{"compound": "nitrogen at the Σ13 (510)[001] symmetric tilt boundary of face-centered cubic Cu", "system": "areal solute density 1/0.98 nm⁻²", "method": "DFT-PBEsol", "remark": "only its sign in r2SCAN was checked against measurements", "Rice-Wang change in the work of separation per solute atom (negative if embrittling) (solute at its most stable site on either fracture surface) [eV]": -0.61}
{"compound": "grain-boundary Cl in bcc Mo, S3 (112)[1-10] symmetric tilt boundary", "system": "areal solute density 1/0.73 nm⁻²", "method": "DFT-PBEsol", "remark": "only its sign in r2SCAN was checked against measurements", "Rice-Wang change in the work of separation per solute atom (negative if embrittling) (solute at its most stable site on either fracture surface) [eV]": -5.46}